Compound, Space group, Case, Functional, Computed bandgap [eV]
TiSiN2O, No. 9, -, HSE06, 3.77
NbMnRuIr, F-43m, +0.5% biaxial strain in the (111) plane, r2SCAN, 0.00
Al4GaP2N3, No. 5, -, HSE06, 2.25
ordered In0.25Al0.75As, No. 8, -, HISS, 2.23
Al4GaP4As, No. 160, cell parameters taken from GaAl4P4Sb, TASK, 2.41
TiSi2C3, I-4m2, "+1.5% uniaxial strain along [001], other dimensions held", r2SCAN0, 2.51
Cd2SiS4, No. 121, cell parameters taken from Hg2SiS4, DD-r2SCANH, 3.96
PbBi2TiO6, R3, -, r2SCAN, 2.40